DFT results

Mn3Sb, (111) slab, about 9 Å thick, with Ni for the outermost Mn; hybrid DFT (HSE06) (remark: doubtful); vacuum work function 4.48 eV
RhSn2 [Fm-3m], (311) surface, 11.4 Å film; r2SCAN+SOC; vacuum work function 4.63 eV
La6Co2Ni(10-10) slab [P-31m], 11.9 Å film; DFT (PBEsol); vacuum work function 2.90 eV
MgB(11-20) slab [R-3m], 9.4 Å film; hybrid DFT (HSE06); vacuum work function 4.00 eV
Ti2VFe(110) slab [P4/mmm], 8.3 Å film; DFT (PBEsol); vacuum work function 4.28 eV
CoIn6Bi2 [P-62m], (10-10) surface, 13.8 Å film; r2SCAN+rVV10; vacuum work function 4.31 eV
BaPdNiZn(11-20) slab [R3m], 8.6 Å film; DFT (r2SCAN); vacuum work function 2.95 eV
Au3Ag2Sn2 [C2/m], (001) surface, 12.7 Å film; TASK; vacuum work function 4.31 eV
TiPtCuAl(110) slab [F-43m], 6.5 Å film; r2SCAN+SOC; vacuum work function 4.48 eV
Au3Sn2Sb [C2/c], (001) surface, 9.5 Å film; r2SCAN+D3(BJ)-ATM; vacuum work function 4.33 eV
iron trialuminide(001) slab [P4_2/mnm], 9.4 Å film; DFT (r2SCAN); vacuum work function 3.86 eV
Mg4Zr5(100) slab [I4/mmm], 18.8 Å film; DFT-LDA; vacuum work function 3.52 eV
Y4BiTe3 [I4/mmm], (100) surface, 12.2 Å film; hybrid DFT (HSE06); vacuum work function 3.16 eV
MnNi4Ge(100) slab [C2/m], 3.7 Å film; DFT (PBEsol); vacuum work function 4.42 eV
SrPd2Ge2 [I4/mmm], (100) surface, 8.7 Å film; DFT (PBEsol); vacuum work function 3.90 eV
CaMgPt2Al(100) slab [I-4m2], 10.2 Å film; hybrid DFT (HSE06); vacuum work function 3.67 eV
Bi3Te4 [R-3m], 2D slab, 2 layers; rVV10; vacuum work function 4.52 eV
LaRhGa(100) slab [P4/nmm], 4.3 Å film; mBEEF; vacuum work function 3.42 eV
Mo2Si3C5 [Imm2], (010) surface, 22.9 Å film; hybrid DFT (HSE06); vacuum work function 5.17 eV
IrPt2, (10-10) slab, about 12 Å thick ({211} on the underlying cubic axes); DFT (PBEsol); vacuum work function 5.59 eV
CaIn2Ir4Ge4(001) slab [I-42m], 13.1 Å film; vdW-DF3-opt1; vacuum work function 5.03 eV
YZnPS, neutral Zn vacancy in a sheet, 32-atom cell; DFT (PBEsol) (remark: doubtful); vacuum work function 6.48 eV
V4SnC2Se(11-20) slab [P-6m2], 4.6 Å film; rev-vdW-DF2; vacuum work function 4.46 eV
Au4Ag4Sn(110) slab [I4/mmm], 18.9 Å film; DFT (r2SCAN); vacuum work function 4.48 eV